Calculated properties

Compound; Space group; Case; Method; Remark; Result
Ti₃TaAl₄; C2/m, monoclinic; Al-site Ga (site 1 of 2), 1 in 16; r²SCAN+SOC; -; substitution energy E_sub -0.08 eV
rock-salt BaO; Fm-3m; Ge substituting for O, 1 in 27; r2SCAN; -; "unit-cell edge length a 5.593 Å; mean distance between the dopant and its 6 nearest neighbours 3.062 Å; relative change in volume per atom 2.698 %"
GaAl3P2As2; Amm2; neutral P-on-Ga antisite, 32-atom cell; B1WC; doubtful; "net spin magnetic moment per cell 0.500 μ_B; maximum local spin moment 0.048 μ_B"
CSiGe₂; Pmn2₁, orthorhombic; -; HSE06; -; calculated energy gap 0.00 eV
Ag₂Cu₅; R3̄m, rhombohedral; (112̄0) slab, 4.0 Å film; r2SCAN; doubtful; electronic density of states near the Fermi level (within about 0.2 eV) 0.257 states/eV per atom
Mg₂Eu; P6₃/mmc, hexagonal; (101̄0) slab, 16.2 Å film; PBEsol; -; magnetic moment 2.45 μ_B/atom
RbAuSeS₂; C2/c, monoclinic; (110) slab, 10.9 Å film; LDA; -; electron affinity χ 3.70 eV
Sc4Pd5Ag; P4/mmm; (110) surface, 4.7 Å film; PBEsol; -; surface energy γ 1.28 J m⁻²